Simulation summary

| crystal | space group | case | theory | remark | result |
|---|---|---|---|---|---|
| gas-phase ligand exchange MoO2(acac)2 + SiH2I2 → MoO2(acac)I + SiH2IOC(CH3)(CHC(CH3)(O)) | - | acac: acetylacetonate | PW6B95-D3(BJ)//ωB97X-D3(BJ) | not checked against measurements; a far lower saddle may exist | enthalpic barrier at 298 K from infinitely separated reactants along the singlet reaction path 19.6 kJ/mol |
| In-Ga-O in the amorphous phase (In:Ga at. ratio 1:1) | - | O atom (bonded to 1 In and 3 Ga; 3.52 Å from the defect) at interstitial H (charge -1; as a hydroxyl; nearest metals Ga at 2.4 Å, In at 2.7 Å, In at 2.8 Å, Ga at 3.0 Å and Ga at 3.1 Å) | HSE06 on r2SCAN geometries | such values missed their lab check; a learned potential made the glass; it may ionize in a larger cell; metals trap two of the electrons, and in HSE06 such forms are almost never as stable as charge +1; the sign means little, as η is near 1 | C_Q(¹⁷O) -3.72 MHz |
| gaseous SiMe2(nPr) | - | name: dimethyl(propyl)silicon | G0W0@ωB97X-D3(BJ)//ωB97X-D3(BJ) | not checked against measurements | ionization energy of occupied level 13, counted from the highest, degenerate levels grouped 22.0 eV; ionization energy of occupied level 14, counted from the highest, degenerate levels grouped 22.7 eV; ionization energy of occupied level 15, counted from the highest, degenerate levels grouped 24.8 eV |
| AlN | - | Zn_Al–V_Al center, total spin moment of 2 μB in the 0 charge state and 3 μB in the -1 charge state | HSE | the spin is unsure; may be a broken-symmetry spin state | mass-weighted atomic displacement between the relaxed 0 and -1 charge states 1.06 amu^½ Å; ΔR_max between charge states 0 and -1 0.13 Å |
| bare In0.5Ga0.5As(110) | - | etch step *Ga + *AsH2 + HBr(g) → *Ga-Br + AsH3(g) (HBr turning AsH2 into AsH3, with its Br going to Ga; once the site has reacted with 2 HBr), 1.46 nm² cell | r2SCAN+rVV10 | not checked against measurements; a lower path may exist; the alloy is an ordered stand-in | activation energy barrier with the start of the path taken as zero 0.74 eV; saddle-point energy relative to the separated-reactant asymptote -0.04 eV; reverse barrier from the adsorbed products 0.05 eV |
| gaseous SiF3(iPr-amd) | - | name: (N,N'-diisopropylacetamidinato)trifluorosilane | binary-encounter-Bethe (BEB) theory on Hartree-Fock orbitals with an ωB97M-V threshold | not checked against measurements | electron energy at the ionization cross section maximum 87 eV |
| amorphous In-Ga-Zn oxide (In:Ga:Zn = 2:1:3) | - | O atom (bonded to 1 In, 1 Ga and 2 Zn; 2.80 Å from the defect) at an O vacancy holding one H (charge +1; as H on metal; the missing O was bonded to 2 In and 2 Zn; nearest metals Zn at 2.0 Å, In at 2.3 Å, In at 2.3 Å, Zn at 3.0 Å and Zn at 3.1 Å) | LAK on r2SCAN geometries | such values missed their lab check; a learned potential made the glass | C_Q(¹⁷O) 2.54 MHz |
| aqueous cleavage of the Sn-O bond of Sn(CH3)(OH)2-OSn(OH)2CH3 (a cluster model of a tin-oxo resist) by acetic acid | - | 3 additional explicit H₂O, etchant at 1 mol L⁻¹, path starting with binding of the new group at the metal center | PBE0-D3(BJ)/SMD//B3LYP-D4 | this method missed its lab check; the change with temperature is unreliable; rough, as its top isn't a saddle; the metal has fewer neighbors than in many solids, so may react far more easily than its film; the metal may hold too few waters; ωB97M-V's barriers on metals are below measured ones; forms with a further bridge, which can be much lower, were left out | log10 k (Eyring, per bond, k in s⁻¹, 80 °C, 1 M etchant) 8.5 |
| silver interstitial near the heterointerface of an amorphous Al2O3 film on amorphous InGaZn4O7 | - | 0.1 Å into the amorphous InGaZn4O7 from interface 1, bonded to 4 O at charge +3, bonded to 4 O + 1 Zn at charge +1, Fermi level at the VBM of amorphous InGaZn4O7, against fcc Ag | HSE | one site in one model; includes a wider rearrangement of the stack; the defect moves or rebonds away from this site; a hybrid's energy for a metal is a doubtful reference; not checked against measurements | E_form(q = +1) -0.31 eV |
| amorphous indium gallium zinc oxide with an atomic ratio of In:Ga:Zn = 4:1:1 | - | O atom (of a hydroxyl; neighbours In at 2.09 Å (which has 5 O), In at 2.28 Å (6 O), In at 2.41 Å (6 O); H at 0.972 Å; 0.97 Å from the defect) at interstitial H (charge +1; as a hydroxyl; nearest metals In at 2.5 Å, In at 2.5 Å, In at 2.8 Å, In at 3.0 Å and In at 3.3 Å), broadening = 1 eV, energy calibrated to expt. ZnO peak | LAK with a full core hole on r2SCAN geometries | not checked against measurements; a learned potential made the glass | absolute height of the 1st of 2 peaks in the oxygen K-edge absorption spectrum 1.45 Mb; σ_peak (O K-edge, 2nd of 2 peaks) 0.70 Mb |
| N vacancy near the interface of SiO2 on Si3N4 (model 2) | - | at a depth of 1.2 Å in amorphous Si3N4 from interface 2, 3-fold coordinated by Si | HISS | one site in one model; a metastable level in HSE06; the defect moves or rebonds away from this site; the same calculation in HSE06 missed its lab check | Et − Ev (+1/0), a-Si3N4 3.45 eV |
| hydroxylated α-Al2O3(1-102) with terminal and bridging OH densities of 4.1 and 4.1 nm⁻² respectively | - | ordered monolayer of the aminosilane C10H17NSi (O-H* + R-SiMe2(NMe2) → O-SiMe2R* + HNMe2, R = phenyl), molecular coverage 2.74 nm⁻², 2 per periodic cell | rev-vdW-DF2 | - | average number of molecule–surface bonds 1 per molecule; average Si(molecule)–O(surface) bond distance 1.65 Å |
| adsorbate-free Ge(100) with buckled Ge-Ge dimers in a p(2×2) arrangement | - | surface Ge atom (bonded to 3 Ge, and to Ti of the adsorbate; 0.4 Å below the adsorbate-free surface's top heavy atom) beside the adsorbed product of the step TiCl4 → TiCl3* + Cl*, surface coverage 0.78 nm⁻² | PBEsol ΔSCF on r2SCAN+rVV10 geometries | its lab check passed, but had no case like this; a 3p hole stands in for the 3d one; the product may have lower forms | EB(Ge 3d5/2) (adsorbate-free surface E_vac = 0, calibrated to one experimental line) 33.60 eV; XPS chemical shift of Ge 3d5/2 from the substrate component -0.22 eV |
| oxygen interstitial in the subsurface region of PtSi(011) (Si-terminated) | - | axes b < a < c, weakest-bound O of an adlayer of 5.1 atoms/nm² (4 per cell) moved into its most stable site no more than 2.37 Å below the surface, other O atoms left on the surface | rev-vdW-DF2 | the layer reconstructs the surface, and other reconstructions may be lower; a whole plane shifted sideways, so it may depend on the slab's size; metastable, as a structure with a displaced host atom lies over 1 eV lower | O vibrational frequency (lowest of three modes, frozen lattice) 260 cm⁻¹; middle of the three vibrational frequencies of O (host atoms fixed) 534 cm⁻¹; largest of the three oxygen vibration frequencies in the rigid-lattice approximation 676 cm⁻¹ |
| Mn diffusion along the Σ11 (113)[1-10] symmetric tilt grain boundary in fcc Ir | - | - | r²SCAN | this method missed its lab check | segregation energy relative to the most stable site in bulk Ir (negative = favourable) -0.11 eV |
| gas-phase abstraction Cu(P(CH3)3)(acac) + NH2 → Cu(CH3C(O)CHC(CH2)O)(P(CH3)3) + NH3 | - | acac: acetylacetonate | transition-state theory with Eckart tunneling on PBE0-D3(BJ)//ωB97X-D3(BJ) | not checked against measurements | log₁₀ of the second-order rate constant (cm³ molecule⁻¹ s⁻¹) in the infinite-pressure limit at 100 °C -14.5; log₁₀ of the second-order rate constant (cm³ molecule⁻¹ s⁻¹) in the infinite-pressure limit at 200 °C -14.2; log₁₀ of the second-order rate constant (cm³ molecule⁻¹ s⁻¹) in the infinite-pressure limit at 300 °C -14.1; log₁₀ of the second-order rate constant (cm³ molecule⁻¹ s⁻¹) in the infinite-pressure limit at 400 °C -13.9 |
| titanium-doped Hf0.5Zr0.5O2 in the polar Pca2_1 phase, Ti on 12.5% of cation sites | - | Hf14Zr14Ti4O64 SQS (one configuration), (111) film, in-plane strain -2% biaxial, single domain, long axis labelled 1, polarization axis labelled 3 with its sense taken from the fluorite parent | LDA | not checked against measurements | stiffness matrix element C44 89 GPa; stiffness matrix element C55 102 GPa; stiffness matrix element C66 142 GPa |
| polar orthorhombic (Pca21) Hf0.5Zr0.5O2 with Zn on 3.12% of the cation sites and compensating vacancies on 1.56% of the O sites | - | (001) film at +2% biaxial strain, one quasi-random Zr16Hf15ZnO63 cell, lowest unconstrained path found for polarization reversal in 32 formula units | GGA-PBEsol | not checked against measurements; the path passes a structure below both polar states; its saddle is one of uniform reversal | polarisation switching barrier 15.4 meV per formula unit |
| gaseous ScPhCl2 | - | name: dichloro(phenyl)scandium | ωB97X-D3(BJ) | - | Hirshfeld charge of the scandium atom 0.62 e; summed Hirshfeld atomic charges of the phenyl ligand -0.08 e; charge on each chlorine atom by Hirshfeld partitioning -0.27 e |
| pristine rhodium (111) substrate | - | O atom (in C4CrO4; bonded to C, and to Rh of the surface; one of 2 alike) of reacted Cr(CO)6 (split into C4CrO4 (on Rh) and 2 × CO (on Rh)), surface coverage 1.01 nm⁻² | r2SCAN on r2SCAN+rVV10 geometries | other products may be lower | initial-state Bader charge of O (no core hole) -1.13 e; Bader charge of O with the core hole (hole charge included) -0.76 e; increase in the adsorbate's Bader electron population with the core hole (an overestimate of the charge transfer) 0.89; range of initial-state O 1s core-level shifts among like atoms (max − min) 0.06 eV |
| cleavage of the Ga–N bond by HBr in water for the Ga(OH)2(H2O)-NHGa(OH)2(H2O) cluster model of GaN | - | with 3 extra waters treated explicitly, 1 mol L⁻¹ preassembled etchant, metal first coordinates the incoming group | ωB97M-V/C-PCM//B3LYP-D4 | this method missed its lab check; includes the metal's uptake of water; the metal may hold too few waters; forms with a further bridge, which can be much lower, were left out | free energy of the pre-reaction complex with respect to the isolated reactants at 25 °C -44.9 kJ/mol; relative Gibbs energy of TS1 (Ga-Br formation, 25 °C, separated reactants taken as zero) -37.8 kJ/mol |
| solid Fe(C4H6O2)(CO)4 (C4H6O2 has SMILES C=CC(=O)OC) | - | P21/c molecular crystal with 4 formula units in the primitive unit cell | r2SCAN-D4//rev-vdW-DF2 | the same calculation in rev-vdW-DF2 missed its lab check on differences between like compounds | electronic sublimation energy (no vibrational corrections) 88.9 kJ/mol; molar enthalpy of sublimation at T = 298 K, taken as the electronic sublimation energy minus 2RT 84.0 kJ/mol; D4 dispersion contribution to the static sublimation energy 47.8 kJ/mol |
| amorphous indium gallium zinc oxide with an atomic ratio of In:Ga:Zn = 5:1:3 | - | O atom (bonded to 3 In and 1 Zn; 2.56 Å from the defect) at interstitial H (charge +1; as a hydroxyl; nearest metals Zn at 2.3 Å, Zn at 2.4 Å, Zn at 2.6 Å, In at 2.8 Å and Zn at 3.0 Å) | HSE06 on r2SCAN geometries | such values missed their lab check; a learned potential made the glass | C_Q(¹⁷O) -2.57 MHz |
| BN | P63/mmc | layered hexagonal structure, (0001)[2-1-10] shear, other stresses relaxed | r2SCAN+rVV10 | - | ΔV/V0 at shear strain γ = 14% 1.1 % |
| In-Ga-O in the amorphous phase (In:Ga at. ratio 1:5) | - | O atom (bonded to 2 In and 2 Ga; 3.28 Å from the defect) at an O vacancy (charge 0; the missing O was bonded to 3 Ga; nearest metals Ga at 1.4 Å, Ga at 1.8 Å, Ga at 2.2 Å, Ga at 3.4 Å and Ga at 3.4 Å) | HSE06 on r2SCAN geometries | such values missed their lab check; a learned potential made the glass | C_Q(¹⁷O) -2.19 MHz |
| hydroxylated monoclinic HfO2(001), with 7.6 bridging OH per nm² | - | reaction O-H* + (O)2SiCl2* → (O)3SiCl* + HCl (later ligand exchange; following O-H* + SiCl4 → O-SiCl3* + HCl and then O-H* + O-SiCl3* → (O)2SiCl2* + HCl; the grafted Si is bonded to three O of the surface), 1.06 nm² cell | r2SCAN+rVV10 | the saddle covers only part of the step; the saddle may be that of another motion | ΔZPE‡ -0.10 eV |
| alpha-quartz SiO2 | - | Sn_Si–O_i center, most stable geometry for each charge state | DD-r2SCAN | not checked against measurements | relaxation volume of the defect with charge +1, electron chemical potential at the VBM 25.2 Å³; V_rel (q = +1, EF = CBM) 45.9 Å³ |
| reaction Ni(EtCp)2* → Ni(EtCp)* + (EtCp)* on Ni/Si-terminated NiSi(111) precovered with 3.9 I per nm² | - | A = 1.54 nm² | harmonic transition-state theory on r2SCAN+rVV10//rev-vdW-DF2 | the same calculation in rev-vdW-DF2 missed its lab check on clean surfaces' barriers; the barrier may be too high, as the path starts above the reactants' lowest state; any barrier to entering the layer is left out; may be too fast, as any rise to the separated fragments isn't counted | log10 of the reactive sticking coefficient at 300 °C, neglecting site blocking by the layer -5.0 |
| rock salt GaN with Zn on 16.7% of the cation sites and Ge on 16.7% of the cation sites | - | stress-free, one quasi-random Ga32Zn8Ge8N48 cell | HSE06 on r2SCAN+rVV10 geometries | the same calculation in r2SCAN+rVV10 missed its lab check | relative energy with respect to the wurtzite phase 865.6 meV per formula unit |
| amorphous indium gallium zinc oxide with an atomic ratio of In:Ga:Zn = 2:3:1 | - | O atom (bonded to 2 In and 1 Ga at 1.81 to 2.15 Å), defect-free, melt-quenched sample 8 | r2SCAN with semicore states | such values missed their lab check; a learned potential made the glass | C_Q(¹⁷O) 5.28 MHz |
| AlGa3P4 | P-43m | Ru_Al, ordered phase of the alloy | HSE | - | zero-phonon line for electron capture in charge state +1 1.25 eV; structural relaxation energy after a defect of charge +1 captures an electron 0.22 eV; mean phonon energy Eph for capture of an electron by the +1 charge state 31 meV; S (Huang–Rhys, lower bound) for e⁻ capture at q = +1 7.0; configuration-coordinate crossing-point barrier for electron capture by the +1 charge state 1.20 eV; luminescence band maximum for radiative capture of an electron by the defect with charge +1 1.03 eV |
| bare β-Ga2O3(010) | - | ordered monolayer of the carboxylic acid C13H26O2 (R-COOH → RCOO* + H*, R = dodecyl, H* on a surface anion), 1.46 molecules per nm², 1 per cell | r2SCAN+rVV10 on rev-vdW-DF2 geometries | not checked against measurements; the uncoated surface has a lower, rebuilt form | reaction energy per molecule relative to the uncoated surface and gas-phase molecules (negative = favorable) -4.51 eV |